Computed values

Zr-doped PbTiO3 perovskite (2 Zr replacing Ti per 8 f.u.), one special quasirandom structure, stress-free | HSE06 on r²SCAN+rVV10 geometries (remark: not checked against measurements; functionals give different forms of the perovskite cell) | E − 0.75 E(perovskite PbTiO3) − 0.25 E(perovskite PbZrO3) 16.0 meV per formula unit
OH-terminated α-cristobalite SiO2(101) with 4.9 single Si-OH groups per nm², band of the rock of CH3 bonded to Si (mixed with the antisymmetric Si-C stretch of CH3 bonded to Si; motion of the slab's own bonds; the 3rd highest in wavenumber of 3 such; 2 modes per cell) at the reacting site before the step O-SiMe3* + ZrCp(NMe2)3 → O-Zr(C5H5)(NMe2)2* + SiMe3(NMe2) (earlier: SiMe3(NMe2) binds at O-H and loses NMe2 as HNMe2), cell area 1.6 nm² | r²SCAN+rVV10 (remark: not checked against measurements; less sure, as it couples to atoms that were held) | per-cell infrared absorption intensity for light polarized normal to the surface 1.8 km/mol
zircon (ZrSiO4), V_Si, charge 0, spin 1, about C1 symmetry, nucleus: Si with 4 O at 1.62 to 1.64 Å, 3.07 Å from the atom with the most spin | DD-PBE0 on HSE06 geometries (remark: a lower, rearranged state exists; the state is in doubt; the isotropic part lacks core polarization) | ²⁹Si a_iso 0.46 MHz | axial spin-dipolar term b of the ²⁹Si A-tensor (A∥ = a_iso + 2b) -0.41 MHz
near-interfacial Ge DB with three back bonds to Si in a stack of SiO2 on strain-relaxed (001) Si0.75Ge0.25, 0.5 Å into the Si0.75Ge0.25 from interface 2, total charge 0, reaction: Ge• + HF → Ge-F + H | LC-ωPBE (remark: one path at one site in one model; not checked against measurements) | reaction energy for infinitely separated reactants and products 1.05 eV
gallium(III) nitride, S_N–N_i complex, ground-state configuration in each charge state | r2SCAN (remark: not checked against measurements) | Ω_rel at q = 0 20.8 Å^3 | biaxial strain coefficient of the formation energy, (001) plane, tensile strain positive, charge state q = 0 -408 meV/% | dE_f/dε for uniaxial stress ∥ [100] (ε > 0 in tension, q = 0, min. over orientations) -181 meV/% | dE_f/dε for uniaxial stress ∥ [100] (ε > 0 in tension, q = 0, max. over orientations) -52 meV/%
orthorhombic Hf0.5Zr0.5O2(100) on amorphous Al2O3, O atom (bonded to 2 Al at 1.85 to 1.94 Å, 1 Hf at 2.29 Å and 1 Zr at 2.34 Å; 2.4 Å from the defect's centre; 0.3 Å into the amorphous Al2O3 from the interface) at an O vacancy (charge 0; at the interface) in a stack | HSE06 (remark: one small model of the interface; the alloy is an ordered stand-in) | net charge on O from ground-state IAO population analysis -0.85 e
Si3N4/Al0.25Ga0.75N stack with interfaces on the polar Al0.25Ga0.75N faces, N atom (bonded to 1 N at 1.51 Å and 2 Si at 1.80 to 1.90 Å; 3.1 Å from the defect's centre; 2.2 Å into the amorphous Si3N4 from the interface at the N face (000-1) of Al0.25Ga0.75N) at an N dangling bond (backed by two Ga and one Al) (charge +1; 0.6 Å into the Al0.25Ga0.75N from the interface at the N face (000-1) of Al0.25Ga0.75N) in a stack | PBEsol ΔSCF on HSE06 geometries (remark: atoms' shifts narrowly missed their lab check; one small model of the interface; the defect has rebonded away from its first site) | ΔE_B(N 1s) relative to the same atom in the defect-free system 3.00 eV | initial-state term of ΔE_B(N 1s) relative to the same atom in the defect-free model 3.05 eV | final-state relaxation contribution to the N 1s BE shift vs. the same atom with no defect -0.05 eV
gaseous Si(tBu)F3, name: (tert-butyl)trifluorosilane | G0W0@ωB97X-D3(BJ)//ωB97X-D3(BJ) | E_B of occupied level 1 (numbered from the HOMO, degenerate levels grouped) 11.3 eV | E_B of occupied level 2 (numbered from the HOMO, degenerate levels grouped) 12.5 eV | E_B of occupied level 3 (numbered from the HOMO, degenerate levels grouped) 13.7 eV | E_B of occupied level 4 (numbered from the HOMO, degenerate levels grouped) 14.2 eV | E_B of occupied level 5 (numbered from the HOMO, degenerate levels grouped) 15.4 eV | E_B of occupied level 6 (numbered from the HOMO, degenerate levels grouped) 15.5 eV
cubic yttria (Ia-3, No. 206), vacancy-assisted diffusion of substitutional Hf on Y sites, path: the lowest for long-range travel, charge -2 | PBEsol (remark: a rival form or path lies close; not checked against measurements) | lowest principal value of the migration dipole tensor, P_saddle − ⟨P_ground⟩ with the ground state averaged over its orientations (positive when it dilates the lattice) -4.7 eV | middle eigenvalue of ΔP = P_saddle − ⟨P_ground state⟩, with ⟨ ⟩ the average over orientations (positive for lattice expansion) 6.5 eV | largest principal value of the saddle-point elastic dipole tensor relative to the orientationally averaged ground-state dipole tensor (positive for lattice expansion) 15.7 eV
polar o-phase (Pca21) HfO2 (111) film with 5 layers of metal ions and vacuum on both sides, polar axis ∥ c, 1×2 cell (90 Å²), OH⁻ adsorption on the (+) face and H⁺ adsorption on the (−) face, 3 each per cell | r²SCAN+rVV10 (remark: not checked against measurements) | relative change in interlayer spacing from the bulk value for cation layers 3 and 4 (layer 1 at the positive face of the polarisation) -0.2 %
diamond cubic Si (Fd-3m), Au on Si's site next to S on Si's site, in its lowest form at each charge | DD-r²SCAN | (0/−) acceptor level above the valence band 0.98 eV | dε(0/-1)/dP, referenced to the VBM -5 meV/GPa | rate of change with pressure of E_C − E_T for the (0/-1) level -12 meV/GPa
a-In–Ga–Zn–O with cation ratio In:Ga:Zn = 1:4:1, O atom (bonded to 1 In, 1 Ga and 1 Zn; to 1 In, 1 Ga and 2 Zn without the defect; 1.99 Å from the defect) at an O vacancy (charge +2; the missing O was bonded to 1 In and 3 Ga; nearest metals Ga at 2.1 Å, Ga at 2.2 Å, Ga at 2.3 Å, In at 2.5 Å and Ga at 3.1 Å) | r2SCAN (remark: not checked against measurements; a learned potential made the glass; includes a lasting rearrangement of the glass; without the cell's charged background, about 0.2 eV higher per unit of positive charge; with the core hole its sign may differ) | initial-state contribution to the O 1s binding energy shift from the average over O atoms in the defect-free film 0.19 eV | initial-state ΔBE(O 1s) vs. the same atom without the defect 0.18 eV
Au/ZrN(100) (single adatom, bare surface) | transition-state theory on rev-vdW-DF2 with r²SCAN+rVV10's prefactor (remark: the same calculation in r2SCAN+rVV10 missed its lab check on barriers; the program warned about an electronic state; only a scale, as the barrier is under 3 kT) | per-path rate constant for hopping in the lowest-barrier direction at 25 °C 9.5e+10 s⁻¹ | per-path rate constant for hopping in the lowest-barrier direction at 100 °C 1.6e+11 s⁻¹ | per-path rate constant for hopping in the lowest-barrier direction at 250 °C 3e+11 s⁻¹ | per-path rate constant for hopping in the lowest-barrier direction at 400 °C 4.1e+11 s⁻¹
zinc-blende GaP (F-43m), Pt on Ga's site | r²SCAN with HSE06 band edges (remark: such peaks were too low in GaN) | luminescence peak if a centre of charge 0 captures an electron radiatively 1.21 eV
HfZrO4 (Pc), Si on Hf's site next to Sr on Hf's site, polar orthorhombic phase, Hf and Zr in alternate (001) planes, charge -1, spin 1/2, about C1 symmetry, nucleus: O with 2 Hf at 2.07 to 2.12 Å and 1 Zr at 2.15 Å, 2.56 Å from the atom with the most spin | r²SCAN on HSE06 geometries (remark: this charge is never the stable one; in a test radical the isotropic part was over 25% off the all-electron value) | ¹⁷O hyperfine coupling (A_xx + A_yy + A_zz)/3 -11.4 MHz | anisotropic ¹⁷O hyperfine coupling constant b (A∥ = a + 2b) -9.58 MHz
bare alpha-Al2O3 (0001), intact adsorbed Br2, θ = 0.73 nm⁻² | r²SCAN on r²SCAN+rVV10 geometries | adsorbate-induced VL shift vs. the surface before adsorption 0.11 eV
Cr monomer at an A step (square microfacet) on Pt(111) | r²SCAN+rVV10 (remark: the slab's magnetism may be an artefact) | energy change for attachment to the step from the lower terrace, relative to the terrace site -0.951 eV
S on O's site near the interface of amorphous HfO2 on monolayer WS2, 3.0 Å into the amorphous HfO2 from interface 1, at a site bonded to 3 Hf | HSE06+D3(BJ) (remark: one site in one model; one charge is only metastable; includes a wider rearrangement of the stack; not converged with the cell's size; this method missed its lab check; includes rebonding) | mass-weighted atomic displacement on charge capture or emission, ΔQ (+2/+1) 29.1 amu^½ Å
SiO2/Si(110), O atom (bonded to 2 Si at 1.61 to 1.63 Å with an angle of 160°; 3.5 Å from the defect's centre; 2.8 Å into the amorphous SiO2 from the interface) at a Si dangling bond (backed by two O and one Si) with added SH (charge 0; 2.1 Å into the amorphous SiO2 from the interface) in a stack | r²SCAN ΔSCF on HSE06 geometries (remark: atoms' shifts narrowly missed their lab check; one small model of the interface) | ΔE_B(O 1s) relative to the same atom in the defect-free system 0.19 eV
H-precovered AlN(0001), reaction site excepted, reaction GaCl(g) + NH2* → NH(GaHCl)* (insertion in a surface bond) at a surface Al atom, H adatoms at 0.75 per surface atom, one of them on an adjacent Al, 1.00 nm² cell | r²SCAN+rVV10 (remark: not checked against measurements; other bonds change too; the surface rearranged as it relaxed) | reaction energy relative to the separated reactants -1.91 eV
layered hexagonal (held flat) ZnO with Cd on 8.33% of the cation sites, clamped to the wurtzite phase's (0001) plane at -1% biaxial strain, one quasi-random Zn44Cd4O48 cell | HSE06 on r²SCAN+rVV10 geometries (remark: not checked against measurements) | top of the valence band relative to that in the wurtzite film after aligning at the anion sites 0.07 eV | conduction-band edge referenced to that of the wurtzite film, with anion-site alignment 0.44 eV
SiO2 on fully strained Si0.5Ge0.5(001) (a_∥ = a_Si), Si dangling bond (backed by two Si and one Ge, a centre of the Pb family) near the interface, 0.9 Å into the Si0.5Ge0.5 from interface 1, total charge 0, reaction: Si-H + H′2 → Si-H′ + HH′ | HISS (remark: one path at one site in one model; the same calculation in HSE06 missed its lab check) | activation energy of the forward reaction 2.69 eV
γ-InSe in space group R3m with Br on 3.12% of its Se sites, N(Br) = 5.3×10²⁰ cm⁻³, bulk layered compound, periodically repeated neutral dopant, 3-fold In-coordinated site in the top half of its layer along z, undoped r2SCAN+rVV10 lattice parameters, site symmetry 3m, scalar-relativistic | r²SCAN on r²SCAN+rVV10 geometries (remark: not checked against measurements; another form is close in energy, and other methods may prefer it) | v_doped/v_undoped (band velocity at the Fermi surface, supercell folding corrected) 0.97 | Fermi-surface spectral weight of the unfolded band 96 % | Br-projected weight of the band at E_F 3.2 % | percentage contribution of the replaced atom to the undoped band at the Fermi level 1.1 %
niobium monocarbide (Fm-3m, No. 225), vacancy-mediated migration of Ir, on the C sublattice, in a pair with one C vacancy | r2SCAN | iridium Bader net charge in the minimum-energy state -1.40 e | Ir magnetic moment in the lowest-energy configuration 0 μB | ΔV_rel (ground state) 13.9 Å^3 | nearest iridium-niobium separation in the lowest-energy state 2.45 Å
near-surface diffusion of atomic O into the Ru(0001) slab, O coverage 15.7 nm⁻² (9 per cell), least strongly bound atom, lowest-energy subsurface site at depth ≤ 2.15 Å → lowest-energy site at depth 2.15–4.3 Å, others stay on the surface | RPBE + harmonic transition-state theory on rescaled rev-vdW-DF2 geometries and vibrations (remark: not checked against measurements) | log₁₀(k/s⁻¹) at 200 °C -3.3 | log₁₀(k/s⁻¹) at 300 °C -0.4 | log₁₀(k/s⁻¹) at 400 °C 1.6
the intermediate in the aqueous cleavage of the Ge-O bond of Ge(GeH3)2(OH)-OGeH3 (a cluster model of germanium's native oxide) by HF, 3 further explicit waters, etchant at 1 mol/L, associative path; at this point: adduct | B3LYP-D4/C-PCM | Ge–O_LG distance (LG: leaving group) 2.460 Å | new Ge–F bond length 1.877 Å | entering group–reaction centre–leaving group bond angle 168 °
a-In–Ga–Zn–O with cation ratio In:Ga:Zn = 5:1:6, Ga atom (bonded to 5 O; 2.82 Å from the defect) at an O vacancy with one H 2.7 Å away (charge -1; as H on metal; the missing O was bonded to 2 In and 2 Zn; the metals nearest to the vacant site are In at 1.7 Å, Zn at 1.9 Å, In at 2.0 Å, Zn at 2.7 Å and Ga at 3.6 Å) | LAK on r²SCAN geometries (remark: such values missed their lab check; a learned potential made the glass; it may ionize in a larger cell; metals trap two of the electrons, and in HSE06 such forms are almost never as stable as charge +1) | ⁷¹Ga quadrupole coupling constant (C_Q) 11.0 MHz
gas-phase dissociative electron attachment e⁻ + Si(CH2SiMe3)F3 → Si(CH2SiMe3)F2 + F⁻ | CCSD(T)//ωB97X-D3(BJ) (remark: not checked against measurements) | reaction threshold energy from thermochemistry at 0 K 3.75 eV
a C dangling bond (backed by three Si, a C adatom over a second-layer C) with added Cl near the interface of SiO2 on the polar faces of 4H-SiC, 0.4 Å into the amorphous SiO2 from interface 1, the Si face, (0001), of 4H-SiC against SiO2 | r2SCAN (remark: one site in one model; a lower structure may be missing; the passivant also bonds to other atoms; the defect moves or rebonds away from this site; the same calculation in HSE06 missed its lab check) | defect level (+2/0) above E_V of 4H-SiC 0.58 eV
amorphous In-Ga-O with In:Ga = 1:2, O atom (bonded to 2 In and 2 Ga at 1.93 to 2.32 Å) (the higher in coupling of 2 such), quenched sample no. 4, free of defects | HSE06 on r²SCAN geometries (remark: such values missed their lab check; a learned potential made the glass) | ¹⁷O quadrupolar coupling constant C_Q 2.52 MHz
interstitial H near the HfSiO4/Si(001) interface, 0.1 Å into the amorphous HfSiO4 from interface 2, the lower (001) face of Si against HfSiO4, bonded to 2 Si at charge +1, bonded to 1 Si at charge -1, Fermi level at the VBM of Si, against H2 molecules | HSE06 (remark: one site in one model; not checked against measurements) | defect formation energy in charge state +1 0.22 eV | defect formation energy in charge state 0 1.00 eV | defect formation energy in charge state -1 1.69 eV
the second transition state in the aqueous cleavage of the Si-O bond of Si(OSiH3)(OH)F-OSiH3 (a cluster model of SiO2) by H2F3⁻, 3 further explicit waters, etchant at 1 mol/L, associative path; at this point: H transfer | ωB97M-V/SMD//B3LYP-D4 | Wiberg bond index of the Si–O bond to the leaving group 0.43 | net atomic charge of the silicon centre from intrinsic atomic orbitals 1.96 e | net atomic charge of the leaving O from IAO population analysis -0.90 e